DFT results

MACE-MPA-0+D3(BJ) (machine-learned potential) predicts that zinc metastannate in C2/m has a volume of 13.1 Å³ per atom.
MACE-MPA-0 (machine-learned potential) gives LaBiAl2O6 in I-42m a volume of 11.2 Å³ per atom.
rigid-ion Morse (force field) gives TiSnO4 in Pmma a volume of 26.0 Å³ per atom.
GGA-PBE predicts that CoNiSn2 in Pnnm has a volume of 17.4 Å³ per atom.